DFT results

Sn2Si4C5Ge (P3m1), +3% biaxial strain in the (0001) plane; PBE; density of states within about 0.4 eV of the Fermi level: 0.083 states/eV per atom; energy relative to the unstrained cell: 22.21 meV/atom; mean in-plane stress, positive in tension: 8.516 GPa
Mo1 Se1 Te1, freestanding sheet; PBEsol; mean in-plane Young's modulus of the sheet: 99.99 N/m